Ti2InSi [P4/mmm] was studied in rVV10, where its formation energy equals -0.3 eV per atom.
Within r2SCAN+rVV10, Cd7S4Te3 [R3m] (remark: doubtful: it includes the strain energy of another functional's geometry) is found to have a formation energy of -0.7 eV per atom.
Within DFT (LDA), Au2GeSSe2 [Cmc21] (remark: doubtful: it relaxed to a cell whose proportions differ from the given one's by over 8%) is found to have a formation energy of -0.1 eV per atom.
Zr5Co [P4/mmm] was studied in DFT-HSE06, where its formation energy equals 0.1 eV per atom.
ordered Cd0.25Hg0.75S0.75Se0.25 [R3m] was studied in DFT (LDA), where its formation energy equals -0.3 eV per atom.
Within DFT-r2SCAN, YRu2Ga2C [P4/mmm] is found to have a formation energy of -0.5 eV per atom.
Within DFT-PBEsol, Ba2AlTaO6 [P4/mmm] is found to have a formation energy of -3.1 eV per atom.
Within DFT (LDA), Rb2H2S [I4/mmm] is found to have a formation energy of -0.7 eV per atom.
BaSrAuSb [F-43m] was studied in DFT-PBEsol, where its formation energy equals -0.9 eV per atom.
Within RPA@r2SCAN, Pt2CuAl [I4/mmm] is found to have a formation energy of -0.7 eV per atom.
Ta2WSnSe8 [P3m1] was studied in DFT (LDA), where its formation energy equals -0.5 eV per atom.
Li5Ag3 [Cmmm] was studied in AM05 (remark: doubtful: it includes the strain energy of another functional's geometry), where its formation energy equals -0.1 eV per atom.
Within SevenNet-l3i5 (machine-learned potential), BeZnB [F-43m] is found to have a formation energy of 0.3 eV per atom.
TaRh2Cu [P4/mmm] was studied in OFR2 (remark: doubtful: it includes the strain energy of another functional's geometry), where its formation energy equals -0.5 eV per atom.
SrAlAuS3 [Cmcm] was studied in DFT-HSE06, where its formation energy equals -1.1 eV per atom.
Within TM, CsCoS2 [Immm] (remark: doubtful: it includes the strain energy of another functional's geometry) is found to have a formation energy of -0.7 eV per atom.
MgIrZn [Imma] was studied in DFT-r2SCAN, where its formation energy equals -0.4 eV per atom.
Within DFT (LDA), CaLaRh2 [P4/mmm] is found to have a formation energy of -0.5 eV per atom.
LaPtIrGe2 [I-4m2] was studied in DFT-PBEsol, where its formation energy equals -0.8 eV per atom.
Within PBEsol+D3, ordered AlTe0.5Se0.5 [R3m] is found to have a formation energy of -0.5 eV per atom.
CsNa2BN2 [I4/mmm] was studied in DFT-r2SCAN, where its formation energy equals -0.7 eV per atom.
TaTiSb [P4/nmm] was studied in DFT-HSE06, where its formation energy equals -0.2 eV per atom.
LaGaIn2O6 [R-3] was studied in DFT-HSE06, where its formation energy equals -2.1 eV per atom.
ordered MoGe0.5Si1.5 [P4/nmm] was studied in AM05 (remark: doubtful: it includes the strain energy of another functional's geometry), where its formation energy equals -0.5 eV per atom.